Computed values

## Zr₃Ni₈Al in #8, Nb atom occupying a Zr lattice site (next to 1 Al, 12 Ni and 3 Zr), 1-in-9 replacement
HSE results
DOS within ~0.4 eV of EF: 0.525 states/eV per atom